Simulation summary

| compound | symmetry | theory | electron-phonon resistivity at 300 K [μΩ cm] |
|---|---|---|---|
| Ag₂LaPtGa | I4mm, no. 107 | PBEsol | 21.7 |
| TaB₄ | P6₃/mmc, no. 194 | PBEsol | 13.1 |